| crystal | space group | theory | result |
|---|---|---|---|
| SrAgAlF6 | P-31c | DFT (r2SCAN) | minimum Al–F interatomic distance 1.82 Å; minimum Ag–F interatomic distance 2.42 Å; minimum Sr–F interatomic distance 2.45 Å |
| Sr₆Bi₂AsSe | No. 14 | r²SCAN+rVV10 | minimum Sr–As interatomic distance 2.99 Å; minimum Sr–Se interatomic distance 3.04 Å; minimum Sr–Bi interatomic distance 3.37 Å |
| Sr₂LaCoMnO₇ | No. 8 | r²SCAN+U | minimum Mn–O interatomic distance 1.89 Å; minimum Co–O interatomic distance 1.92 Å; minimum La–O interatomic distance 2.42 Å; minimum Sr–O interatomic distance 2.46 Å |
| Ca₂Zn₃Sn | No. 69 | DFT (r2SCAN) | nearest-neighbour Zn–Zn distance 2.54 Å; minimum Zn–Sn interatomic distance 2.71 Å; minimum Ca–Zn interatomic distance 3.14 Å; minimum Ca–Sn interatomic distance 3.23 Å |
| Sc₈P₃OS₃ | No. 166 | DFT (r2SCAN) | minimum Sc–O interatomic distance 2.37 Å; minimum Sc–P interatomic distance 2.55 Å; minimum Sc–S interatomic distance 2.60 Å |
| HfZrAsP | No. 187 | DFT (r2SCAN) | minimum Hf–P interatomic distance 2.56 Å; minimum Zr–P interatomic distance 2.59 Å; minimum Hf–As interatomic distance 2.76 Å; minimum Zr–As interatomic distance 2.79 Å |
| LiYb₂Pt₂ | No. 71 | DFT (r2SCAN) | minimum Li–Pt interatomic distance 2.57 Å; minimum Yb–Pt interatomic distance 2.94 Å |
| Sc₅NbCo₆ | No. 71 | DFT (r2SCAN) | minimum Nb–Co interatomic distance 2.61 Å; minimum Sc–Co interatomic distance 2.68 Å |
| Na₃MnH₇ | No. 42 | DFT (r2SCAN) | minimum Mn–H interatomic distance 1.56 Å; minimum Na–H interatomic distance 2.20 Å |
| Rb₃LiMn₂Cl₉ | No. 164 | r²SCAN+U+rVV10 | minimum Mn–Cl interatomic distance 2.40 Å; minimum Li–Cl interatomic distance 2.52 Å; minimum Rb–Cl interatomic distance 3.47 Å |
| ZrTi₂Ni | No. 63 | DFT (r2SCAN) | minimum Ti–Ni interatomic distance 2.36 Å; minimum Zr–Ni interatomic distance 2.69 Å |
| Ti₁₂PdZn₃ | No. 123 | DFT (r2SCAN) | minimum Ti–Pd interatomic distance 2.83 Å; nearest-neighbour Ti–Ti distance 2.83 Å; minimum Ti–Zn interatomic distance 2.83 Å |
| Tl₂PbBeCl₆ | No. 146 | r²SCAN+rVV10 | minimum Be–Cl interatomic distance 1.93 Å; minimum Pb–Cl interatomic distance 2.67 Å; minimum Tl–Cl interatomic distance 3.08 Å |
| CsPO2Cl2 | Pnma | DFT (r2SCAN) | minimum P–O interatomic distance 1.48 Å; minimum P–Cl interatomic distance 2.07 Å; minimum Cs–O interatomic distance 3.10 Å |
| K₃Tl₃ZrO₈ | No. 166 | DFT (r2SCAN) | minimum Zr–O interatomic distance 2.13 Å; minimum Tl–O interatomic distance 2.27 Å; minimum K–O interatomic distance 2.73 Å |
| SrCaPd | No. 11 | r²SCAN+rVV10 | nearest-neighbour Pd–Pd distance 2.83 Å; minimum Ca–Pd interatomic distance 2.93 Å; minimum Sr–Pd interatomic distance 3.12 Å |
| VCr2Pt8 | Immm | DFT (r2SCAN) | minimum Cr–Pt interatomic distance 2.62 Å; minimum V–Pt interatomic distance 2.68 Å; nearest-neighbour Pt–Pt distance 2.69 Å |
| RhSbS₃ | No. 11 | r²SCAN+rVV10 | minimum Rh–S interatomic distance 2.36 Å; minimum Sb–S interatomic distance 2.47 Å |
| K₃Be₂PaO₆ | No. 164 | DFT (r2SCAN) | minimum Be–O interatomic distance 1.54 Å; minimum Pa–O interatomic distance 2.19 Å; minimum K–O interatomic distance 2.75 Å |
| Mg₂Rh₃ | No. 12 | DFT (r2SCAN) | nearest-neighbour Rh–Rh distance 2.41 Å; minimum Mg–Rh interatomic distance 2.73 Å |
| TiVW | No. 74 | DFT (r2SCAN) | nearest-neighbour V–V distance 2.54 Å; minimum V–W interatomic distance 2.56 Å; minimum Ti–W interatomic distance 2.99 Å |
| Sc3Mg2Pd4 | P-3m1 | DFT (r2SCAN) | minimum Sc–Pd interatomic distance 2.70 Å; minimum Mg–Pd interatomic distance 2.74 Å |
| Pd₄In | No. 12 | DFT (r2SCAN) | minimum Pd–In interatomic distance 2.72 Å |
| Cs3NaBe2F8 | P-3m1 | DFT (r2SCAN) | minimum Be–F interatomic distance 1.53 Å; minimum Na–F interatomic distance 2.35 Å; minimum Cs–F interatomic distance 2.92 Å |